HSE06 run on wurtzite GaN (P63mc), Mn on Ga's site next to a vacancy of N, charge +1, spin 2, about Cs symmetry, nucleus: Ga with 4 N at 1.94 to 1.96 Å, 3.13 Å from the atom with the most spin, mean of 2 alike finished: ⁶⁹Ga nuclear quadrupole coupling eQV_zz/h = 6.84 MHz, electric field gradient asymmetry parameter = 0.59, Voronoi atomic spin population ρ = 0.010 electrons, s-projected spin magnetization within the atom's PAW sphere = 0.003 electrons, p-projected spin magnetization within the atom's PAW sphere = 0.005 electrons, integrated d spin density inside the atomic PAW sphere = 0.002 electrons